K2Tc3S6 in C2/c / r2SCAN+rVV10 / volume: 21 Å3/atom
KCdZn2(BO3)2F in P-31c, #163 / HSE / computed energy gap: 4.6 eV
FeCo3Al2 in P-3m1, (0001) surface / r²SCAN / electron work function: 4.2 eV
tetragonal ZnP2 / r2SCAN+rVV10 / calculated density: 3.62 g/cc / ΔE vs. competing phases: -108 meV per atom / cohesive energy: 3.24 eV/atom [experiment: density = 3.51 g/cm³ (tetragonal)]
Ta5Nb2W5 in C2/m, #12 / r²SCAN / calculated density: 16.39 g/cc / ΔE vs. competing phases: 30 meV per atom / cohesive energy: 7.77 eV/atom / total density of states (TDOS) at E_F: 0.81 per eV per atom
(100)-oriented rock-salt CaS surface in Fm-3m, #225 / r2SCAN+rVV10 / ionisation energy: 5.1 eV
(0001)-oriented ω-Zr surface in P6/mmm, #191 / r²SCAN / surface energy per unit area: 1.9 J/m2 [experiment: Zr (α (hcp), P63/mmc): mean surface energy = 1.9 J/m²]
(100)-oriented BiIn4Te3 surface in I4/mmm, #139 / PET-MAD / E_ads(H2O, molecular) (MLIP energies and geometries): -0.45 eV
(110)-oriented Cs2Si2Se5 surface in C2/c, #15 / r2SCAN+rVV10 / surface energy per unit area: 0.2 J/m2
SnGe7Te8 in R3m, Ge vacancy / a hydrogen-like model (on r2SCAN+rVV10's band mass) (remark: a hydrogen-like estimate) / DD-RSH-CAM acceptor transition level of the defect relative to the valence band maximum: 0.00 eV / DD-RSH-CAM energy separation between the deepest defect level and the nearer of the VBM and CBM: 0.00 eV
FeRh4 in I4/m / r²SCAN / volume: 14 Å3/atom
TaSe in R-3m, #166 / r2SCAN+D4 / bulk elastic modulus: 53 GPa
La3Al5O12 garnet / r²SCAN / formation energy: -3.5 eV/atom
Ca5(AsO4)3(OH) in P6_3, #173 / r²SCAN / formation energy: -2.5 eV/atom
La2Pt4B in P2_1/m, #11 / GGA-PBEsol / volume: 20 Å3/atom
La4Te2I3 in P-3m1, #164 / optB86b-vdW / magnetization M: 0.0 μB/atom